With r2SCAN+rVV10//rev-vdW-DF2, we obtain for the reaction Ti(N(CH3)2)Cl* → Ti(N(CH3)2)* + Cl* on Si-terminated C54-TiSi2(111) (remark: the same calculation in rev-vdW-DF2 missed its lab check) an intrinsic activation energy of the surface step, from the adsorbed reactant of 0.89 eV.
With RPBE//rev-vdW-DF2, we obtain for AlH<sub>2</sub>–N(CH<sub>3</sub>)<sub>2</sub> bond cleavage in adsorbed AlH<sub>2</sub>(N(CH<sub>3</sub>)<sub>2</sub>), leaving AlH<sub>2</sub>* and N(CH<sub>3</sub>)<sub>2</sub>*, on the Al/Ir-terminated (110) surface of IrAl (remark: a bond is so stretched that an adsorbate may be little more than its pieces) an intrinsic activation energy of the surface step, from the adsorbed reactant of 1.50 eV.
With r2SCAN+rVV10//rev-vdW-DF2, we obtain for the reaction TaBr* → Ta* + Br* on N-terminated ε-TaN(10-11) (remark: the same calculation in rev-vdW-DF2 missed its lab check) an intrinsic activation energy of the surface step, from the adsorbed reactant of 0.61 eV.
With rev-vdW-DF2, we obtain for the reaction Ti(NH3)F2* → Ti(NH2)F2* + H* on N/Ti-terminated TiN(100) (remark: this method missed its lab check; the barrier may be too low, as DFT didn't follow the whole path) an intrinsic activation energy of the surface step, from the adsorbed reactant of 0.67 eV.